Computed values

| compound | space group | case | method | remark | result |
|---|---|---|---|---|---|
| zinc oxide (ZnO) | P6_3mc, hexagonal | wurtzite structure, in uniaxial strain normal to (11-20), lateral lattice held | DFT-r2SCAN | not checked against measurements; in r2SCAN an instability sets in before the peak | ideal strength under uniaxial strain (first maximum of the true stress) 27.6 GPa; engineering strain corresponding to the ideal tensile strength 24 %; ideal strength normalized by the longitudinal modulus 0.130 |
| ruthenium monosilicide (RuSi) | Pm-3m, cubic | in uniaxial strain normal to (100), lateral lattice held | DFT-r2SCAN | not checked against measurements; run without spin, though a magnetic state lies lower at the highest stress; in r2SCAN an instability sets in before the peak | ideal strength under uniaxial strain (first maximum of the true stress) 48.6 GPa; engineering strain corresponding to the ideal tensile strength 42 %; ideal strength normalized by the longitudinal modulus 0.090 |
| tungsten carbide (WC) | P-6m2, hexagonal | WC-type structure, in uniaxial strain normal to (0001), lateral lattice held | DFT-PBEsol | not checked against measurements; in r2SCAN an instability sets in before the peak | ideal strength under uniaxial strain (first maximum of the true stress) 110.0 GPa; engineering strain corresponding to the ideal tensile strength 27 % |
| niobium trialuminide (NbAl3) | I4/mmm, tetragonal | D022 structure, in uniaxial strain normal to (110), lateral lattice held | DFT-PBEsol | not checked against measurements | ideal strength under uniaxial strain (first maximum of the true stress) 27.2 GPa; engineering strain corresponding to the ideal tensile strength 21 % |